PBEsol on HSE06 geometries gives a defect pair of a Si monovacancy and Zr on the Si site in α-quartz silicon dioxide (P3221, #154) (charge -1, spin 1/2, about C1 symmetry, nucleus: Si with 4 O at 1.61 to 1.62 Å, 4.15 Å from the atom with the most spin) an atomic spin population (Voronoi partitioning) of 0.000 electrons.
PBEsol on HSE06 geometries gives an O monovacancy in polar orthorhombic hafnia (Pca21, #29) (charge +1, spin 1/2, on the O site with 3 Hf at a mean 2.10 Å, about C1 symmetry, nucleus: Hf with 6 O at 2.01 to 2.22 Å, 3.95 Å from the atom with the most spin) (remark: the electron may be partly the host's own) an atomic spin population (Voronoi partitioning) of 0.144 electrons.
r2SCAN on HSE06 geometries gives Al on Si's site next to interstitial H in Si2N2O (Cmc21) (charge +1, spin 1/2, about C1 symmetry, nucleus: Al with 1 O at 1.68 Å and 3 N at 1.78 to 1.93 Å, part of the defect, 1.88 Å from the atom with the most spin) an atomic spin population (Voronoi partitioning) of -0.005 electrons.
PBEsol on HSE06 geometries gives Cl on the N site in AlN (aluminum nitride) (charge -1, spin 1/2, about Cs symmetry, nucleus: Al with 4 N at 1.87 to 1.90 Å, 5.22 Å from the atom with the most spin, mean of 2 alike) an atomic spin population (Voronoi partitioning) of 0.003 electrons.
DD-PBE0 on HSE06 geometries predicts that an Y interstitial in Si (silicon) (charge 0, spin 3/2, about Td symmetry, nucleus: Si with 4 Si at 2.33 to 2.35 Å, 4.56 Å from the atom with the most spin, mean of 12 alike) (remark: the ground state is unsure; probably depends on the cell's size) has an atomic spin population (Voronoi partitioning) of 0.018 electrons.
PBEsol on HSE06 geometries predicts that As on Si's site in beta-Si3N4 (P63/m) (charge -2, spin 1/2, about C1 symmetry, nucleus: Si with 4 N at 1.64 to 1.78 Å, 3.54 Å from the atom with the most spin) (remark: this charge is never the stable one) has an atomic spin population (Voronoi partitioning) of 0.016 electrons.
HSE06 gives F on O's site in cubic Y2O3 (Ia-3) (charge 0, spin 1/2, about C1 symmetry, nucleus: Y with 6 O at 2.24 to 2.37 Å, 3.67 Å from the atom with the most spin) (remark: this charge is never the stable one) an atomic spin population (Voronoi partitioning) of 0.131 electrons, a s contribution to the site's PAW-sphere spin magnetisation of 0.005 electrons, a p-projected spin magnetization within the atom's PAW sphere of 0.020 electrons, an integrated d spin density inside the atomic PAW sphere of 0.062 electrons and a f component of the site's PAW-sphere spin magnetisation of 0.004 electrons.
DD-PBE0 on HSE06 geometries gives Zn on Si's site in 4H-SiC (P63mc) (4H polytype, charge +1, spin 3/2, on the hexagonal site of Si, about C3v symmetry, nucleus: Si with 4 C at 1.87 to 1.89 Å, 1.87 Å from the atom with the most spin, mean of 6 alike) an atomic spin population (Voronoi partitioning) of 0.009 electrons.
r2SCAN on HSE06 geometries gives O on C's site next to a vacancy of C in C (Fd-3m) (charge -1, spin 3/2, about Cs symmetry, nucleus: C with 4 C at 1.53 to 1.55 Å, 2.34 Å from the atom with the most spin, mean of 2 alike) (remark: the ground state is unsure) an atomic spin population (Voronoi partitioning) of 0.037 electrons.
r2SCAN on HSE06 geometries gives a Hf monovacancy in zircon-type hafnium orthosilicate (charge -1, spin 1/2, about C1 symmetry, nucleus: Si with 4 O at 1.61 to 1.69 Å, 1.69 Å from the atom with the most spin) (remark: this charge is never the stable one) an atomic spin population (Voronoi partitioning) of -0.008 electrons.
r2SCAN on HSE06 geometries predicts that La on the Zr site in monoclinic zirconium dioxide (P21/c, #14) (charge +2, spin 3/2, about C1 symmetry, nucleus: O with 3 Zr at 2.14 to 2.20 Å, 1 La at 2.38 Å and 1 O at 2.39 Å, 2.39 Å from the atom with the most spin) (remark: a lower, rearranged state exists) has an atomic spin population (Voronoi partitioning) of 0.074 electrons.
HSE06 predicts that an As monovacancy in GaAs (gallium(III) arsenide) (charge +2, spin 1/2, about C3v symmetry, nucleus: Ga with 4 As at 2.45 to 2.48 Å, 3.82 Å from the atom with the most spin, mean of 3 alike) (remark: this charge is never the stable one) has an atomic spin population (Voronoi partitioning) of 0.007 electrons, a s contribution to the site's PAW-sphere spin magnetisation of 0.001 electrons, a p-projected spin magnetization within the atom's PAW sphere of 0.003 electrons and an integrated d spin density inside the atomic PAW sphere of 0.001 electrons.
DD-PBE0 on HSE06 geometries predicts that Fe on the Ga site in GaN (gallium(III) nitride) (charge 0, spin 5/2, about C3v symmetry, nucleus: Fe with 4 N at 1.96 to 1.97 Å, part of the defect and with the most spin) has an atomic spin population (Voronoi partitioning) of 4.068 electrons.
PBEsol on HSE06 geometries predicts that an O monovacancy in rutile titania (P42/mnm, #136) (charge 0, spin 1, about C1 symmetry, nucleus: Ti with 6 O at 2.00 to 2.03 Å, with the most spin) has an atomic spin population (Voronoi partitioning) of 0.371 electrons.
PBEsol on HSE06 geometries gives a vacancy of Ga next to a vacancy of P in zinc-blende GaP (F-43m) (charge +1, spin 1/2, about Cs symmetry, nucleus: P with 3 Ga at 2.35 Å, with the most spin) an atomic spin population (Voronoi partitioning) of 0.430 electrons.
DD-PBE0 on HSE06 geometries gives a vacancy of Ge in zinc-blende SiGe (F-43m) (an ordered alloy, charge -1, spin 1/2, about Cs symmetry, nucleus: Si with 4 Ge at 2.40 Å, 4.1 Å from the atom with the most spin, mean of 2 alike) (remark: a lower, rearranged state exists; the state is in doubt; the ground state is unsure) an atomic spin population (Voronoi partitioning) of 0.019 electrons.
r2SCAN on HSE06 geometries gives a Sn monovacancy in rutile stannic oxide (charge -1, spin 1/2, about C1 symmetry, nucleus: Sn with 6 O at 2.01 to 2.39 Å, 2.39 Å from the atom with the most spin) (remark: the state is in doubt) an atomic spin population (Voronoi partitioning) of -0.003 electrons.
PBEsol on HSE06 geometries predicts that a defect pair of a H interstitial and Cu on the Zn site in ZnO (zinc(II) oxide) (charge +1, spin 1/2, about Cs symmetry, nucleus: Cu with 3 O at 1.84 to 1.90 Å and 1 H at 1.99 Å, part of the defect and with the most spin) has an atomic spin population (Voronoi partitioning) of 0.496 electrons.